{"formula": "FeMoTa₄(0 0 1)", "sg": "Cmmm", "xc": "DFT-r2SCAN", "surface energy γ [J/m²]": 2.85}
{"formula": "CaCo₄Cu₃O₁₂", "sg": "Im-3", "xc": "DFT-r2SCAN", "volume per atom [Å³/atom]": 8.8}